amorphous oxide with a metal composition of In:Ga:Zn = 2:1:3, O atom (bonded to 3 In and 1 Ga; 3.97 Å from the defect) at an O vacancy holding one H (charge +1; as H on metal; the missing O was bonded to 2 In and 1 Zn; nearest metals Zn at 1.8 Å, In at 2.0 Å, In at 2.3 Å, In at 3.3 Å and Zn at 3.5 Å) | LAK on r²SCAN geometries (remark: such values missed their lab check; a learned potential made the glass) | ¹⁷O quadrupolar coupling constant C_Q: 2.41 MHz
Ga2O3 (amorphous), O atom (bonded to 3 Ga at 1.81 to 2.02 Å), defect-free, melt-quenched sample 1 | HSE06 on r²SCAN geometries (remark: such values missed their lab check; a learned potential made the glass) | ¹⁷O quadrupolar coupling constant C_Q: 5.51 MHz
amorphous oxide with a metal composition of In:Ga:Zn = 3:1:2, O atom (bonded to 3 In and 1 Zn at 2.02 to 2.26 Å) (the 2nd highest in coupling of 3 such), defect-free, melt-quenched sample 4 | DFT (r2SCAN) (remark: such values missed their lab check; a learned potential made the glass) | ¹⁷O quadrupolar coupling constant C_Q: 1.17 MHz | EFG asymmetry parameter η: 0.33
InGaZnO4 in a low-density amorphous state at 4.75 g/cm³, O atom (bonded to 2 Ga and 1 Zn; 3.91 Å from the defect) at interstitial H (charge -1; as H on metal; nearest metals Ga at 1.6 Å, In at 2.6 Å, Zn at 2.7 Å, In at 3.4 Å and Ga at 3.6 Å) | LAK on r²SCAN geometries (remark: such values missed their lab check; a learned potential made the glass; usually not the lowest form at this charge) | ¹⁷O quadrupolar coupling constant C_Q: -4.58 MHz